DFT results

We ran r2SCAN on intermetallic ScPtAl [Pnma, orthorhombic] and found that its atomic volume is 17 Å^3/atom. We ran r2SCAN on the (111) surface of Li2BaMg10 [Fmmm] and found that its surface energy per unit area is 0.6 J m⁻². We ran PBEsol on intermetallic CaAcZn2 [Fm-3m, cubic] and found that its formation energy from the elements is -0.2 eV per atom. When ReAl12 (Im-3) is measured, the density is 3.97 g/cm³ (X-ray). When ReAl12 [Im-3] is calculated with r2SCAN, the density is 4.05 g cm⁻³, the energy above the lowest-energy combination of other phases is -23 meV per atom, the E_coh is 4.03 eV per atom and the DOS at the Fermi level is 0.19 per eV per atom.